{"formula": "zinc-blende BeS", "case": "(111) biaxial strain, ε = +2%", "xc": "DFT-HSE06", "theoretical direct band gap [eV]": 6.464}